First-principles data

r2SCAN+SOC gives CuAuLaCa [P3m1] an energy of formation of -0.41 eV per atom. r2SCAN+SOC gives ZrCu4Te4 [I-42m] an energy of formation of -0.38 eV per atom. HSE06 hybrid DFT gives AlGa4N5 [I-4m2] an energy of formation of -0.73 eV per atom. r2SCAN+rVV10 gives PdCoP [P4/nmm] an energy of formation of -0.58 eV per atom. PET-OMAD-S (machine-learned potential) gives Mg3Sr5Ge4 [P-43m] an energy of formation of -0.42 eV per atom. vdW-DF2 predicts that Li6PO5I [F-43m] has an energy of formation of -2.36 eV per atom. WC predicts that Zn2CdMg3Se6 [P3m1] has an energy of formation of -0.91 eV per atom. HSE06 hybrid DFT predicts that PbSn2Pd6Ca3 [C2/m] has an energy of formation of -0.80 eV per atom. SOGGA gives In5As3O3 [Pmm2] an energy of formation of -0.57 eV per atom. r2SCAN meta-GGA predicts that Sn4CdSe5 [I4/m] (remark: doubtful: the cell's symmetry or starting geometry may have kept it from a lower structure) has an energy of formation of -0.45 eV per atom. AM05 gives Na2CaSiSTe3 [Cm] an energy of formation of -0.88 eV per atom. r2SCAN+D3(BJ)-ATM predicts that Y2Ba2O5 [C2/m] has an energy of formation of -3.40 eV per atom.